First-principles data

C8H22N2O7 in P21, no. 4 was studied in r2SCAN+rVV10, where its n-type DOS effective mass equals 9.2 m_e, its conduction band effective density of states Nc at 300 K equals 7.1e+20 cm^-3, its energy distance from the lowest conduction band to the next equals 0.00 eV, its hole mass equals 18 m_e, its hole density-of-states effective mass equals 16 m_e and its effective valence band density of states (300 K) equals 1.6e+21 cm^-3.

Within r2SCAN+rVV10, lithium metaarsenite in P21/c, no. 14 is found to have a hole density-of-states effective mass of 6.5 m_e, an effective valence band density of states (300 K) of 4.1e+20 cm^-3 and a valence-band separation Ev1 − Ev2 of 0.01 eV.

strontium cerate in Pnma, no. 62 was studied in r²SCAN, where its B/G equals 2.26, its compressional wave velocity equals 5.83 km/s, its transverse acoustic velocity equals 3.08 km/s, its average sound speed v_avg equals 3.44 km/s, its Debye temperature θD equals 407 K and its glass limit of κ_lat equals 1.1 W/(m·K).

Pd2Cu2Au in C2/m, no. 12 was studied in r²SCAN, where its absolute value of eQV_zz/h at the copper nucleus equals 4.19 MHz and its highest NQR transition frequency for Cu equals 2.19 MHz.

Within HSE, Ac2ZnCoO6 in Fm-3m, no. 225 is found to have a theoretical energy gap of 2.0 eV.

Within r2SCAN+rVV10, C6H4BrCu2N5 in Cc is found to have an elastic stiffness C44 of 6.8 GPa, an elastic stiffness C55 of 21.8 GPa, an elastic stiffness C66 of 12.4 GPa, an elastic stiffness C15 of -15.1 GPa, an elastic stiffness C25 of 1.4 GPa and an elastic stiffness C35 of -14.2 GPa.

Within r²SCAN, ordered Ba0.8Sr0.2Zn in P4/mmm, no. 123 is found to have an intraband plasma frequency of 4.16 eV, a vF,rms of 5.60 ×10⁵ m/s, a ρλ of 16.9 ×10⁻¹⁶ Ω m², a minimum plasma energy ħω_p of 3.66 eV, a plasma frequency along the direction where it is highest of 4.39 eV and a product of resistivity and electron mean free path along the most favourable axis of 14.6 ×10⁻¹⁶ Ω m².

La6AuTe5 in C2/m was studied in r2SCAN+rVV10, where its Te 5s orbital occupancy per atom equals 1.6, its barycentre of the filled part of the Te 5s band referenced to the Fermi energy equals -12.09 eV, its Te 5p orbital occupancy per atom equals 4.4 and its barycentre of the filled part of the Te 5p band referenced to the Fermi energy equals -3.81 eV.